Calculated properties

Formula  Symmetry  System  Theory  Result
niobium carbide  Fm-3m, no. 225  under uniaxial tension along [111], all other stress components relaxed  DFT-r2SCAN  stiffness of the softest long-wavelength acoustic wave (at 10% tensile strain) 123.5 GPa
dinickel silicide  Pnma, no. 62  Co2Si prototype, b < a < c setting, pure shear stress on (101) along [010], other strains free to relax  DFT-r2SCAN  stiffness of the softest long-wavelength acoustic wave (at 17.5% shear strain) 2.4 GPa